Computed values

Calculations on Na2RuBr6 (space group R-3) with optPBE-vdW yield a formation energy per atom of -1.1 eV per atom.

With DFT-LDA, we obtain for AuSi6F5 (space group Cmcm) (remark: doubtful: it relaxed to a cell whose proportions differ from the given one's by over 8%) a formation energy per atom of -1.0 eV per atom.

Calculations on Ta2Ru5Co (space group P4/mmm) with r2SCAN meta-GGA yield a formation energy per atom of -0.2 eV per atom.

With mBEEF, we obtain for PbSn2MgTe4 (space group Pmm2) (remark: doubtful: it includes the strain energy of another functional's geometry) a formation energy per atom of -0.4 eV per atom.